Simulation summary

According to r²SCAN, an Ag atom occupying a Ge lattice site (Ag_{Ge}) in zinc-blende GeSi (ordered structure, -1 charge state) (remark: rough, as its electronic state depends on the k-points) has an off-centre shift of silver relative to the lattice site of 0.04 angstrom.